Simulation summary

Within r²SCAN, Si3Ge:Ga (P-4m2, [Ga] = 7.5×10²⁰ cm⁻³, 6.25% of Ge sites) (chemically ordered alloy, periodic neutral impurities, r2SCAN lattice of the undoped host, spin-orbit coupling neglected) (remark: the same calculation in HSE06 missed its lab check) is found to have a theoretical band gap change of the undoped host at the same hole concentration in a jellium background of 0.016 eV, an optical effective mass of the undoped host with the same number of holes in a jellium background of 0.345 m_e and a bare plasma energy of the undoped host with the same number of holes in jellium of 1.74 eV. The H-O pair (H_i–O_i) in zinc-blende Si0.5Ge0.5 (ordered alloy, charge state 0, S = 1/2, approximately Cs symmetry) was studied in DD-PBE0 on HSE06 geometries (remark: this charge is never the stable one), where its total spin population on the Ge atoms equals 0.63 electrons, its total spin population on the H atoms equals 0.01 electrons, its total spin population on the O atoms equals 0.04 electrons and its total spin population on the Si atoms equals 0.32 electrons. Within PBE0-D3(BJ)/SMD//B3LYP-D4, the aqueous cleavage of the Si-H bond of Si(SiH3)2F-H (a cluster model of silicon) by OH⁻ (3 further explicit waters, etchant at 1 mol/L, associative path) (remark: this method missed its lab check; the change with temperature is unreliable) is found to have a base-10 logarithm of the per-bond Eyring rate in s⁻¹ at 80 °C and an etchant concentration of 1 mol L⁻¹ of 5.9. Si on N's site in wurtzite AlN [P63mc] (net spin 0 μB at charge +5 and 1 μB at charge +4, in a metastable form at charge +4) was studied in DD-r²SCAN (remark: the same atoms are lower as another defect; it has rearranged away from the named sites; one charge is never the lowest (negative U); an unsure charge correction; such values missed their lab check), where its ΔE_rel at q = +5, initial geometry q = +4 equals 2.21 eV and its ΔE_rel at q = +4, initial geometry q = +5 equals 1.54 eV. One CH4 molecule in Si36N22C28H54 model of a-SiCN:H at 39 at% H (at the transition state in the bottleneck of one cell, centered 1.97 Å from the nearest atom of the unperturbed glass, shortest contact H···H 1.91 Å) was studied in r²SCAN+rVV10 (remark: the glass is a bond-switching model; one of the path's saddles is unconfirmed, so the barrier may be too low), where its 7th highest harmonic frequency of the guest (host atoms fixed) equals 1340 cm-1, its 8th highest harmonic frequency of the guest (host atoms fixed) equals 1330 cm-1, its 9th highest harmonic frequency of the guest (host atoms fixed) equals 1320 cm-1, its 10th highest harmonic frequency of the guest (host atoms fixed) equals 490 cm-1, its 11th highest harmonic frequency of the guest (host atoms fixed) equals 400 cm-1 and its 12th highest harmonic frequency of the guest (host atoms fixed) equals 300 cm-1. Within PBEsol on r²SCAN geometries, an excess Sb atom dissolved in fluorosilicate glass (SiOF) at 7% F (EF = E_CBM − Eg/2) (remark: not checked against measurements; the glass is a bond-switching model) is found to have a most stable charge state of 0.00 e. Within r²SCAN + transition-state theory with a kT/h prefactor, an O vacancy near the interface of HfO2/SiO2 on the (110) surface of Si (0.5 Å into the amorphous SiO2 from interface 1, the upper (110) face of Si against SiO2, total charge 0, reaction: Si-Si + H2 → Si-H + H-Si) (remark: one path at one site in one model; not checked against measurements) is found to have a base-10 logarithm of the zero-point-corrected forward rate in s⁻¹ at 125 °C of -1.3, a base-10 logarithm of the zero-point-corrected forward rate in s⁻¹ at 400 °C of 4.7, a log10 of the backward rate constant in s⁻¹, including ZPE correction, at 125 °C of -9.9 and a log10 of the backward rate constant in s⁻¹, including ZPE correction, at 400 °C of -0.4. Within ωB97M-V//ωB97X-D3(BJ), the gas-phase dissociation Sn(allyl)2⁺ (rearranged) → Sn(allyl)⁺ + allyl (remark: not checked against measurements) is found to have a dissociation energy (T = 0 K) of 0.98 eV. Within r²SCAN on r²SCAN+rVV10 geometries, an m-ZrO2 (110) slab in vacuum (P21/c, 8 cation layers) (surface loading of 1 NH3 for every 39 Å² of each face) (remark: not checked against measurements; sensitive to the arrangement of H) is found to have an absolute vacuum-level difference between the two surfaces of 0.00 eV. Within r²SCAN+rVV10, an N atom (in C8H25HfN4; bonded to 2 C and Hf, and to Hf of the surface) of reacted Hf(NMe2)4 (turned into C8H25HfN4 (with H from the slab, on Hf and O)) on hydroxylated monoclinic HfO2(001), with 7.6 bridging OH per nm² (coverage 0.95 per nm²) (remark: other products may be lower) is found to have a nitrogen–carbon bond length of 1.47 Å, a nitrogen–hafnium bond length of 2.20 Å, an interatomic distance of the N-Hf bond (adsorbate to substrate) of 2.40 Å and a vertical distance above the highest heavy atom of the adsorbate-free surface of 1.2 Å. Within transition-state theory on ωB97M-V//r²SCAN+rVV10, the reaction O-H* + SiH2(NEt2)2 → O-SiH2(NEt2)* + HNEt2 (SiH2(NEt2)2 = bis(diethylamino)silane) at a full inhibitor layer of (dimethylamino)trimethylsilane (bound by SiMe3(NMe2) + H* → SiC3H9* + C2H7N; 2.8 per nm²), less one molecule per cell, on amorphous SiO2 with 4.1 OH per nm² (1.45 nm² cell, gas at 10 Pa) (remark: not checked against measurements; one patch of a glass that a learned potential made; the slab has a lower form; with estimated vibrations) is found to have a log10 of the net turnover frequency in s⁻¹ at 150 °C, neglecting competing reactions of -2.0, a log10 of the net turnover frequency in s⁻¹ at 250 °C, neglecting competing reactions of -2.3 and a log10 of the net turnover frequency in s⁻¹ at 350 °C, neglecting competing reactions of -2.5. Cu2Cd Laves phase [P63/mmc] was studied in r²SCAN + Boltzmann transport (remark: this method missed its lab check), where its a-axis phonon-limited resistivity at 295 K equals 6.28 μΩ-cm, its ρc(295 K), phonon-limited equals 8.19 μΩ-cm and its phonon-limited electrical resistivity at 295 K, averaged over directions equals 6.81 μΩ-cm. A Ga atom (bonded to 4 O at 1.83 to 1.90 Å) in melt-quenched amorphous InGaZnO4 (quench rate 270 K/ps) (undefected host, quenched structure no. 4) was studied in LAK on r²SCAN geometries (remark: such values missed their lab check; a learned potential made the glass), where its C_Q(⁷¹Ga) equals 11.9 MHz. the gas-phase reaction Al(OMe)3 + NH3 → Al(NH2)(OMe)2 + MeOH was studied in ωB97M-V//PBE0-D3(BJ) (remark: not checked against measurements; the saddle lies below the separated products; the reactants first form a complex; the barrier from the reactants' complex may be much higher), where its enthalpy of activation, ΔH‡, at T = 298 K for a single step, with separated reactants as the zero of enthalpy equals -30.5 kJ mol⁻¹, its single-step Gibbs energy of the transition state relative to separated reactants at 298 K and 1 bar equals 12 kJ mol⁻¹, its single-step Gibbs energy of the transition state relative to separated reactants at 500 K and 1 bar equals 42 kJ mol⁻¹ and its single-step Gibbs energy of the transition state relative to separated reactants at 700 K and 1 bar equals 71 kJ mol⁻¹. Within r²SCAN, interstitial O in W [Im-3m] (remark: not checked against measurements) is found to have a site energy of O relative to its most favourable site, E_f − E_f,min of 0.00 eV. β-Ga2O3 (C2/m) with Cl on 1.67% of the O sites (9.5×10²⁰ cm⁻³) (periodic array of neutral dopants, site beside 3 Ga (1 of them tetrahedral), at the undoped r2SCAN lattice, no spin-orbit coupling) was studied in r²SCAN (remark: not checked against measurements), where its relative band velocity at EF (doped/undoped, with the dopant-array band-folding correction) equals 0.99, its spectral weight of the unfolded band at the Fermi surface equals 98 %, its Cl character of the band at the Fermi surface equals 0.9 % and its pre-doping band weight on the replaced atom at EF equals 0.9 %. Within r²SCAN+rVV10, a zero-bias junction of FE Hf0.5Zr0.5O2(001) (Pca2_1) with B-terminated TiB2(0001) on both sides (8 cation planes thick, ordered alloy, AlB2-type TiB2 strained to fit the film, abrupt single-domain model, polarization counted from cubic fluorite, at the interface that the polarization points away from) (remark: not checked against measurements) is found to have a density of atomic contacts across the interface between film-side Hf and electrode-side B of 12.6 per nm², a minimum Hf(film)–B(electrode) interatomic distance d_min of 2.67 Å and an interatomic distance averaged over Hf(film)···B(electrode) contacts of 2.94 Å. SnO (monolayer, freestanding) with an in-plane pair of adjacent V_O defects was studied in HSE (remark: such values missed their lab check), where its (+1/0) CTL above the VBM equals 1.52 eV, its donor ionization energy (+1/0) equals 2.47 eV, its ε(+1/0) vs. vacuum equals -4.58 eV, its acceptor ionization energy (0/−1) equals 2.79 eV, its (0/−1) CTL below the CBM equals 1.20 eV and its ε(0/-1) vs. vacuum equals -3.31 eV. B3-type AlN with cation-site occupancies of 8.33% Ca and 8.33% Ti (fully relaxed, single Al40Ca4Ti4N48 SQS) was studied in r²SCAN+rVV10, where its volume per cation equals 22.06 Å3. gaseous AlOF2⁻ (singlet, anion of: difluorooxoaluminium) was studied in ωB97X-D3(BJ), where its net Hirshfeld charge on the Al atom equals 0.51 e, its net Hirshfeld charge on the O atom equals -0.76 e and its charge on each fluorine atom by Hirshfeld partitioning equals -0.38 e. single Ti atom on freestanding 1T-PtSe2 monolayer with two Se vacancies at nearest sites on opposite faces (relaxed adsorption geometry) was studied in r²SCAN+rVV10 (remark: this method missed its lab check), where its distance from the sheet's mid-plane equals 1.14 Å. Within optB88-vdW//r²SCAN+rVV10, the reaction BuCHCH2 → C6H11* + H* (by C-H scission, with the H going to the surface's N; BuCHCH2 = 1-hexene) on bare TiN(100) (1.16 nm² cell) (remark: r2SCAN+rVV10 missed its lab check on barriers) is found to have a transition-state energy relative to the separated reactants of 0.37 eV. a single gas-phase pair of neutral I and W atoms (lowest-energy electronic solution found) was studied in scalar-relativistic r²SCAN, where its HOMO energy at 0.9 Å equals -3.54 eV, its HOMO energy at 1 Å equals -3.77 eV, its HOMO energy at 1.1 Å equals -3.74 eV, its HOMO energy at 1.2 Å equals -3.70 eV, its HOMO energy at 1.3 Å equals -3.96 eV and its HOMO energy at 1.4 Å equals -3.88 eV. single Mn atom on freestanding monolayer 1H-MoTe2 with a V_Mo defect was studied in HSE06+rVV10 on r²SCAN+rVV10 geometries (remark: not checked against measurements; leaving the opening costs more), where its permeation barrier across the sheet, referenced to the lowest-energy site equals 4.31 eV. The reaction CH3* → CH3(g) (desorption of a radical) at a surface Si atom on 4H-SiC(11-20) that is otherwise covered with H (with an H-terminated C neighbour, 1.07 nm² supercell) was studied in r²SCAN+rVV10 (remark: not checked against measurements), where its energy change on desorption equals 3.61 eV. gaseous InMe(OH)2 (name: dihydroxo(methyl)indium) was studied in CCSD(T)//ωB97X-D3(BJ) (remark: not checked against measurements), where its vertical ionization energy equals 10.73 eV, its adiabatic ionisation energy equals 9.72 eV, its adiabatic electron affinity (EA_a) equals 0.78 eV and its VDE of the anion equals 1.70 eV. Within r²SCAN, an In atom (bonded to 5 O and 1 H; to 6 O without the defect; 2.03 Å from the defect) at an O vacancy holding one H (charge +1; as H on metal; the missing O was bonded to 3 In and 1 Ga; nearest metals Ga at 1.7 Å, In at 2.2 Å, In at 2.5 Å, Ga at 3.3 Å and In at 3.4 Å) in amorphous ternary oxide containing indium and gallium in a mole ratio of 3 to 1 (remark: such values missed their lab check, which had only other elements; a learned potential made the glass) is found to have a ¹¹⁵In quadrupole coupling C_Q (eQV_zz/h) of 146 MHz and an electric field gradient asymmetry parameter of 0.63. Within ωB97M-V/SMD//B3LYP-D4, the hydrolysis of the Si–H bond of the silicon cluster model Si(SiH3)3-H in water (extra explicit H2O: 3, medium: pure water, mechanism: direct with no adduct, not the lowest path found) (remark: this method missed its lab check) is found to have an activation free energy at 25 °C (largest rise from the reactants or any earlier minimum) of 146.7 kJ mol⁻¹. the gas-phase dissociative ionization e⁻ + SiMeI3 → SiMeI2⁺ + I + 2 e⁻ was studied in ωB97M-V//ωB97X-D3(BJ) (remark: not checked against measurements), where its thermochemical threshold at 0 K equals 9.94 eV. Within HSE06+rVV10 on r²SCAN+rVV10 geometries, lone Ni atom on a free-standing 1H-MoS2 sheet, one layer thick, with Nb substituting for one Mo (remark: the same calculation in r2SCAN+rVV10 missed its lab check; the path crosses beside the opening) is found to have an energy of the transition state for crossing the sheet, with the free atom as zero of 0.33 eV and a transition-state energy for passing through the sheet, relative to an adatom on the pristine sheet of 2.64 eV. A Zn atom (bonded to 4 O; 2.69 Å from the defect) at an O vacancy (charge +2; the missing O was bonded to 3 In and 2 Zn; nearest metals In at 2.0 Å, In at 2.4 Å, Zn at 2.5 Å, Zn at 2.7 Å and In at 2.7 Å) in amorphous ternary oxide containing indium and zinc in a mole ratio of 1 to 1 was studied in HSE06 on r²SCAN geometries (remark: such values missed their lab check; a learned potential made the glass), where its C_Q (e²qQ/h) of ⁶⁷Zn equals -19.5 MHz. Within RPBE on r²SCAN geometries, vacancy-mediated migration of Fe in RuAl [Pm-3m] (occupying the Ru lattice site, associated with a missing Ru atom) (remark: not checked against measurements) is found to have a solute–vacancy binding enthalpy at 0 K (positive when the pair is bound) of 0.05 eV.